{"compound": "zinc-blende GaN", "space_group": "No. 216", "system": "(110) slab, 11.3 Å film", "method": "PBE0@PBE", "E_vac − E_CBM [eV]": 3.71, "observed": "GaN (P63mc): electron affinity 4.1 eV"}